Computed values

gaseous NCO (name: the neutral radical of the isocyanato ligand) was studied in G0W0@ωB97X-D3(BJ)//ωB97X-D3(BJ) (remark: not checked against measurements), where its binding energy of occupied level 1 (counted from the highest, with levels of like energy grouped) equals 12.1 eV, its binding energy of occupied level 2 (counted from the highest, with levels of like energy grouped) equals 12.6 eV, its binding energy of occupied level 3 (counted from the highest, with levels of like energy grouped) equals 13.5 eV, its binding energy of occupied level 4 (counted from the highest, with levels of like energy grouped) equals 15.1 eV, its binding energy of occupied level 5 (counted from the highest, with levels of like energy grouped) equals 15.8 eV and its binding energy of occupied level 6 (counted from the highest, with levels of like energy grouped) equals 16.4 eV.